First-principles data

compound; theory; remark; nearest-neighbour distance to Cu at the preferred adsorption site [Å]; Δz from the clean surface's topmost atom, at the most stable binding site [Å]; QTAIM (Bader) charge at the minimum-energy site [e]; absolute Hirshfeld spin moment of the adatom at its most stable site [Bohr magnetons]
single cobalt adatom on Cu(100) whose surface layer is a quarter Ta; r2SCAN+rVV10; "the adatom is metastable, as it's lower once it enters or rearranges the surface; the adatom is partly embedded, or the surface buckles under it; the added element's arrangement is assumed"; 2.35; 1.20; -0.10; 1.80